Simulation summary

Formula & Case & Functional & Remark & Result \\
\hline
amorphous InGaZnO₄ with a surface OH concentration of 6.9 per nm² & reaction O-H* + O-ZnEt* → (O)2Zn* + C2H6 (later ligand exchange; following O-H* + ZnEt2 → O-ZnEt* + C2H6; the grafted Zn is bonded to two O of the surface), lateral cell area of 1.16 nm² & HSE06-D3(BJ)//r2SCAN+rVV10 & not checked against measurements; may be largely strain; one patch of a glass that a learned potential made & reaction energy ΔE_r to the isolated products 1.26 eV; reaction energy, final state = products on the surface before desorption 0.90 eV; E_des of the gaseous product 0.36 eV \\
otherwise H-terminated Si(001)-(2×1) & reaction SiH2Cl* + H* → SiH2* + HCl(g) (elimination from an adsorbed fragment; the group's Cl leaves with the other site's H, and its Si atom bonds to that site) at neighbouring atoms of two dimers in one row (Si-SiH2Cl and Si-H), lateral cell area of 2.36 nm² & HSE06-D3(BJ)//r2SCAN+rVV10 & not checked against measurements & reaction energy ΔE_r to the isolated products 2.04 eV; reaction energy, final state = products on the surface before desorption 1.79 eV; E_des of the gaseous product 0.24 eV \\
reaction RuCp2* → Ru(Cp)* + (Cp)* on Ru(10-15) & - & RPBE//rev-vdW-DF2 & this method puts whole depositions too far uphill & reaction energy with each species adsorbed separately -2.12 eV \\
non-crystalline SiOCN with 11 atom % H (represented by Si₄₀O₄₀N₁₈C₁₀H₁₄) & reaction Si-N + HCl → Si-Cl + H-N of one molecule with one Si-N bond, 3 typical bonds, averaged & rev-vdW-DF2 on r2SCAN+rVV10 geometries & the same calculation in r2SCAN+rVV10 missed its lab check on reaction energies; the glass is a bond-switching model; many such bonds gave no path; at some sites the attacked bond doesn't fully break & net reaction energy E_rxn (reference: molecule in vacuum and empty glass matrix, negative values favorable) 0.96 eV \\
OH-terminated amorphous Ta₂O₅ (4.7 OH nm⁻²) & reaction O-H* + HfCl4 → O-HfCl3* + HCl at a full inhibitor layer of bis(dimethylamino)dimethylsilane (bound by SiMe2(NMe2)2 + H* → SiC4H12N* + C2H7N; 3.1 per nm²), slab cell with a surface area of 1.27 nm² & r2SCAN+rVV10 & not checked against measurements; one patch of a glass that a learned potential made; the separated products may be too high; the slab has a lower form & E(separated products) − E(separated reactants) 0.80 eV \\
decomposition of adsorbed cyclo[CCHCH₂CH₂CHCHCHCH] to adsorbed cyclo[CCHCH₂CHCHCHCHCH] and adsorbed H on Si-terminated IrSi(011) (cell axes b < a < c) & - & rev-vdW-DF2 & not checked against measurements & reaction energy with each species adsorbed separately 0.12 eV \\
reaction of adsorbed Ta(CH₃O) with adsorbed H to give adsorbed Ta and adsorbed CH₃OH on the Al-terminated (110) surface of Al₃Ta & - & RPBE//rev-vdW-DF2 & this method puts whole depositions too far uphill & reaction energy with each species adsorbed separately 1.54 eV \\
bond cleavage in MoO₂(NH₃)Br₂* yielding MoO₂(NH₃)Br* and Br* on the Mo/N-terminated (001) facet of β-phase Mo₂N & - & r2SCAN+rVV10//rev-vdW-DF2 & this method puts whole depositions too far uphill & reaction energy with each species adsorbed separately 0.10 eV \\